Computed values

r²SCAN run on (100)-oriented WMoC surface in I-4m2, #119, 8.6 Å film finished: density of states within about 0.2 eV of the Fermi level = 0.545 states/eV per atom
GGA-PBEsol run on GeTiO3 in R-3 finished: formation energy = -2.4 eV/atom
PBE+D3 run on CaGa2P2 in P63/mmc, (11-20) surface, 3.9 Å film (remark: doubtful: it includes the strain energy of another functional's geometry) finished: surface energy = 0.8 J/m2
DFT-LDA run on SnGe9 in Cm, #8, point defect O_i⁰, 30-atom cell, Sn-rich (remark: doubtful: it includes the strain energy of another functional's geometry) finished: formation energy = -2.0 eV